{"formula": "InP", "case": "substitutional Au impurity at the In site (Au_In), spin-polarized, total moment 3 μB at charge state +1 and 2 μB at charge state 0", "xc": "DD-r2SCAN", "remark": "the spin is unsure", "ΔQ in the one-dimensional configuration coordinate diagram (+1/0) [amu^½ Å]": 2.99, "max. atomic displacement, +1/0 [angstrom]": 0.13}
{"formula": "scission of surface-bound SiF₂N(CH₃)₂ into surface-bound N(CH₃)₂ and SiF₂ on the Ni/Si termination of NiSi(111)", "xc": "RPBE//rev-vdW-DF2", "reaction barrier measured from the adsorbed reactant [eV]": 0.84}